DFT results

transition-state theory on rev-vdW-DF2//r2SCAN+rVV10 predicts that AlCl3 adsorbed on a full inhibitor layer of butanethiol (bound by BuSH → C4H9S* + ½ H2; 6.1 per nm²), less one molecule per cell, on bare W(110) (1.48 nm² cell) (remark: not checked against measurements; it binds more strongly between the inhibitors; the reference layer relaxed to a lower form; with estimated vibrations) has a log10 of the molecular desorption rate constant in s⁻¹ at 150 °C of 12.5.
transition-state theory on rev-vdW-DF2//r2SCAN+rVV10 predicts that MoCl5 adsorbed on a full inhibitor layer of FC6H4NH2 (bound by FC6H4NH2 + OH* → C6H5NF* + H2O; 3.6 per nm²), less one molecule per cell, on amorphous Al2O3 with 7.2 OH per nm² (1.11 nm² cell) (remark: not checked against measurements; one patch of a glass that a learned potential made; the slab has a lower form; with estimated vibrations) has a log10 of the molecular desorption rate constant in s⁻¹ at 250 °C of 11.7.